Computed values

When rhombohedral Bi3Se4 (space group R-3m, No. 166) is calculated with PBEsol + SOC, the phonon cutoff energy is 19 meV.